{"compound": "perovskite cell of 4 SrTiO3 units with co-substitution of 1 Sr by La and 1 Ti by Al", "system": "lowest arrangement found, (001) film at +2% biaxial strain, space group P1, pseudocubic axes a ≤ b", "method": "PBEsol", "remark": "the same calculation in PBEsol on the r2SCAN+rVV10 structure missed its lab check; for one orientation of the dopants", "electronic dielectric constant along a": 5.56, "optical dielectric constant along the b axis": 5.60, "high-frequency relative permittivity parallel to the c axis": 5.67}
{"compound": "rutile TiO2 with 1 Al for Ti and 1 interstitial H in 8 formula units", "system": "lowest arrangement found, (110) film at -2% biaxial strain, space group P1, the ideal rutile cell's axes a ≤ b", "method": "PBEsol on r²SCAN+rVV10 geometries", "remark": "this method missed its lab check", "electronic dielectric constant along a": 6.26, "optical dielectric constant along the b axis": 6.37, "high-frequency relative permittivity parallel to the c axis": 7.29}
{"compound": "anatase-phase TiO2 with 1 Pb substituted for Ti and 1 O atom removed in a cell of 8 formula units", "system": "lowest arrangement found, stress-free, space group Cm, the ideal anatase cell's axes a ≤ b", "method": "PBEsol on r²SCAN+rVV10 geometries", "remark": "this method missed its lab check; the anatase cell is partly reconstructed", "electronic dielectric constant along a": 6.38, "optical dielectric constant along the b axis": 5.70, "high-frequency relative permittivity parallel to the c axis": 5.81}
{"compound": "TiO2 in the rutile structure", "system": "(111) film at 0% biaxial strain, space group P42/mnm, the ideal rutile cell's axes a ≤ b", "method": "PBEsol on r²SCAN+rVV10 geometries", "remark": "this method missed its lab check", "electronic dielectric constant along a": 7.40, "optical dielectric constant along the b axis": 7.40, "high-frequency relative permittivity parallel to the c axis": 8.86}
{"compound": "anatase TiO2 with 1 Al for Ti and 1 Cl for O in 16 formula units", "system": "lowest arrangement found, stress-free, space group P1, the ideal anatase cell's axes a ≤ b", "method": "LDA", "remark": "the same calculation in PBEsol on the r2SCAN+rVV10 structure missed its lab check", "electronic dielectric constant along a": 6.69, "optical dielectric constant along the b axis": 6.57, "high-frequency relative permittivity parallel to the c axis": 6.11}
{"compound": "anatase TiO2 with 2 In for Ti and 2 Cl for O in 8 formula units", "system": "lowest arrangement found, stress-free, space group Cm, the ideal anatase cell's axes a ≤ b", "method": "LDA", "remark": "the same calculation in PBEsol on the r2SCAN+rVV10 structure missed its lab check; the anatase cell is probably only metastable", "electronic dielectric constant along a": 5.25, "optical dielectric constant along the b axis": 4.74, "high-frequency relative permittivity parallel to the c axis": 5.09}
{"compound": "perovskite SrTiO3", "system": "(001) film at 0% biaxial strain, space group Cc, pseudocubic axes a ≤ b", "method": "PBEsol", "remark": "the same calculation in PBEsol on the r2SCAN+rVV10 structure missed its lab check; its symmetry isn't settled", "electronic dielectric constant along a": 6.11, "optical dielectric constant along the b axis": 6.11, "high-frequency relative permittivity parallel to the c axis": 6.12}
{"compound": "anatase-phase TiO2 with 2 Ga substituted for Ti and 1 O atom removed in a cell of 16 formula units", "system": "lowest arrangement found, stress-free, space group P2/m, the ideal anatase cell's axes a ≤ b", "method": "PBEsol", "remark": "the same calculation in PBEsol on the r2SCAN+rVV10 structure missed its lab check", "electronic dielectric constant along a": 6.30, "optical dielectric constant along the b axis": 5.92, "high-frequency relative permittivity parallel to the c axis": 5.81}